With r2SCAN, we obtain for a free-standing [0001] nanowire (d = 0.74 nm) of Re (space group P6_3/mmc) (13 atoms/cell) a broken-bond fraction of the ideal bulk-truncated structure (bulk bonds ≤ 3.29 Å) of 35 % and a fraction of undercoordinated atoms in the ideal bulk-cut structure of 92 %.
Calculations on a free-standing 0.59 nm diameter [2-1-10] nanowire of NbSi2 (space group P6222) (9 atoms per repeat, as Nb3Si6) with r2SCAN yield a broken-bond fraction of the ideal bulk-truncated structure (bulk bonds ≤ 3.14 Å) of 40 % and a fraction of undercoordinated atoms in the ideal bulk-cut structure of 100 %.
With r2SCAN, we obtain for a free-standing [001] nanowire (d = 0.93 nm) of PdSi (space group Pnma) (28-atom Pd14Si14 repeat unit) a broken-bond fraction of the ideal bulk-truncated structure (bulk bonds ≤ 2.93 Å) of 27 % and a fraction of undercoordinated atoms in the ideal bulk-cut structure of 75 %.
With r2SCAN, we obtain for a free-standing [111] nanowire (d = 0.87 nm) of RuSi (space group Pm-3m) (24-atom Ru12Si12 repeat unit) a broken-bond fraction of the ideal bulk-truncated structure (bulk bonds ≤ 3.03 Å) of 29 % and a fraction of undercoordinated atoms in the ideal bulk-cut structure of 75 %.